DFT results

* HfMnNi4Ga2 (R-3m): DFT-r2SCAN ΔHf -0.4 eV atom⁻¹
* Na4NiO3 (C2/m): r2SCAN+U ΔHf -1.3 eV atom⁻¹
* Cs3AlSb2 (P21/c): r2SCAN+rVV10 ΔHf -0.6 eV atom⁻¹
* In2GeSiSe2 (R3m): HSE06+D3 ΔHf -0.4 eV atom⁻¹
* AgCu2Sc3Se6 (P31m): DFT-r2SCAN ΔHf -1.3 eV atom⁻¹
* Mg3Al4C4S (R-3m): DFT-r2SCAN ΔHf -0.4 eV atom⁻¹
* Ni5Si3 (C2/c): DFT-r2SCAN ΔHf -0.5 eV atom⁻¹
* Ca3Hg3Sb4 (I-43d): DFT-r2SCAN ΔHf -0.6 eV atom⁻¹
* Er2O2S (P-3m1): DFT-r2SCAN ΔHf -3.6 eV atom⁻¹
* CaPd2In (Fm-3m): DFT-PBEsol ΔHf -0.6 eV atom⁻¹
* GdScS3 (Pnma): DFT-r2SCAN ΔHf -2.3 eV atom⁻¹
* ScHf2Ir2PdBiSb2 (Imm2): DFT-r2SCAN ΔHf -1.0 eV atom⁻¹